Compound & Space group & Functional & Shear modulus of elasticity [GPa] & Young's modulus [GPa] \\
\hline
Zr$_{8}$C$_{3}$N$_{2}$ & R$\bar{3}$m, rhombohedral & r2SCAN meta-GGA & 89 & 227 \\